[r2SCAN+rVV10] Nb(110) with 0.8 Br/nm² on the terrace, etch step *NbBr + *Br → NbBr2(g) (the Nb is an adatom, and takes Br from the terrace), A = 1.23 nm² per surface cell: net Bader charge on the reacting Br atom at the saddle point = -0.69 e
[r2SCAN+rVV10] Pt(111) with 0.9 Br per nm² on its terrace, etch step *PtBr + *Br → PtBr2(g) (the Pt is an adatom, and takes Br from the terrace), 1.07 nm² cell (remark: its electronic state is in doubt): net Bader charge on the reacting Br atom at the saddle point = -0.22 e
[r2SCAN+rVV10] Co(0001) with 4.8 Br/nm² on the terrace, etch step *CoBr + *Br → CoBr2(g) (the Co is an adatom, and takes Br from the terrace), A = 0.84 nm² per surface cell: net Bader charge on the reacting Br atom at the saddle point = -0.43 e
[r2SCAN+rVV10] Ta(110) with 3.3 Br per nm² on its terrace, etch step *TaBr3 + *Br → TaBr4(g) (the Ta is an adatom, and takes Br from the terrace), 1.23 nm² cell (remark: a structure isn't fully relaxed; its electronic state is in doubt; the saddle may be that of another motion): net Bader charge on the reacting Br atom at the saddle point = -0.61 e